Crystal  Space group  System  Functional  Result
Ca2La4Ni3N6  I4/mmm, tetragonal  -  r2SCAN  ΔEf -1.10 eV/atom
Fe4SnSe3S2  P21/m, monoclinic  -  r2SCAN+rVV10  magnetization M 0.00 μB per atom
Sr3V4O12  Im-3m  -  r2SCAN  B0 206 GPa
Sc2Cr3Ge4  Pnma, orthorhombic  -  PBEsol  B0 153 GPa
Sb2N2S3F12  C2, monoclinic  -  r2SCAN+rVV10  V/N 14.9 Å^3/atom
TiWC2  P63/mmc, hexagonal  -  r2SCAN  V/N 10.1 Å^3/atom
LiMn3Te4  Pm-3m, cubic  double counting: fixed, bands: r2scan, kelvin: 600  r2SCAN+DMFT at 600 K with a fixed double counting  share of the density of states projected onto magnetic ions at the poorer gap edge in dynamical mean-field theory (0 if there is no gap or a wide band sets it) 0.00 %; site-averaged persistent magnetic moment μ_Mn in DMFT 4.26 Bohr magnetons
VMo3N4  P63mc  -  r2SCAN  V/N 9.8 Å^3/atom